Crystal	Symmetry	Functional	Formation energy from the elements [eV per atom]
tetragonal Fe4Ni3	No. 139	r2SCAN	-0.08
Co23B6	Fm-3m	r2SCAN	-0.09
orthorhombic Na2TlBi	No. 59	r2SCAN+rVV10	-0.37
cubic MgMnCo4	No. 216	r2SCAN	-0.04
trigonal GeAs4Te7	No. 164	rev-vdW-DF2	-0.02
orthorhombic Bi2Sn3Se6	No. 62	optB86b-vdW	-0.41
Mn2SiO3(OH)2·H2O	Pca21	r2SCAN+U+rVV10	-1.87
orthorhombic MgB2C2	No. 58	r2SCAN	-0.22
cubic Ca6VO8	No. 225	HSE06	-2.95
tetragonal Cu2MgO2	No. 141	r2SCAN	-1.25
Gd3YO6	R-3	HSE06	-3.58
orthorhombic BaCrF5	No. 19	r2SCAN+U	-3.62
Mg2VN3	Cmc21	r2SCANh	-1.18
orthorhombic Ba2MgTe3	No. 62	SCAN	-1.69
trigonal InSiS3	No. 162	HSE06	-0.67
Ti5Mn4In	P4/mmm	r2SCAN	-0.15
Gd3TcO7	Amm2	r2SCAN	-3.10
cubic Li6ZnCl8	No. 225	r2SCAN	-1.93
HfTi2Sb	P42/mmc	PBEsol	-0.35
monoclinic Na2SnTe4	No. 14	r2SCAN	-0.56
trigonal TiVGaN	No. 164	r2SCAN	-1.09
C18H10O3NSF5	P21	HSE06+D3	-0.35
tetragonal Na2SrSiS4	No. 121	r2SCAN	-1.49
K2Sr3Br8	C2/m	r2SCAN+rVV10	-2.24